First-principles data

Pt(111) surface with a 1/4 ML (2×2) oxygen overlayer in fcc hollow sites, surface Pt atom (bonded to 12 Pt; 3.5 Å below the surface's top heavy atom; one of 16 alike) by r2SCAN on r2SCAN+rVV10 geometries → range of the initial-state Pt 4f7/2 shifts over the like atoms (highest less lowest) 0.21 eV